Computed values

- [MnCl(H₂O)₅]2+ (solvent: water), quintet complex with an octahedral structure: B3LYP-D4/C-PCM with no outer waters interatomic distance between bonded manganese and chlorine atoms 2.207 Å, length of the shortest Mn–OH₂ bond 2.001 Å, maximum Mn–O distance to coordinated water 2.196 Å